Compound; Space group; Case; Functional; Result
GeBiInTe4; -; 2D form, ε_xx = +2.4%, other strain components zero, x ∥ shortest lattice vector; SevenNet-0 (machine-learned potential); "strain energy per atom 1.310 meV/atom; uniaxial stress as force per unit width (positive for tension) 0.975 N/m"
InGaAl2N4; I-4; +2.4% uniaxial strain along [100]; GW (G0W0 from PBE); calculated VBM–CBM gap 3.38 eV
Ga5InAs6; No. 156; -2% axial strain in the [0001] direction; DFT-PBEsol; "lattice parameter a 4.050 Å; c 19.64 Å; volumetric mass density 5.433 g/cm3; mean nearest-neighbour distance 2.445 Å; shortest As–neighbor distance in the first coordination shell 2.420 Å; longest As–X distance (X = first-shell neighbor) 2.599 Å"
FeRuTi2O6; No. 146; -1.5% axial strain in the [11-20] direction; DFT-PBEsol; "strain energy per atom 0.690 meV/atom; uniaxial stress (+ tensile, − compressive) -1.583 GPa"
BaSb2Fe2O7; No. 155; -; DFT-r2SCAN; largest local magnetic moment (spin contribution) 3.940 μ_B
Ni2GdB2C; No. 139; -; DFT-PBEsol; ΔH_f -0.54 eV/atom
WMoS4; P-6m2; +2.25% biaxial strain in the (0001) plane; PBE+D3(BJ); "strain energy per atom 15.36 meV/atom; average in-plane stress (tensile positive) 6.065 GPa"
Ga3Al3P2As4; No. 8; -; GFN1-xTB (tight binding); lowest zone-center optical phonon frequency (negative if imaginary) 50.76 cm-1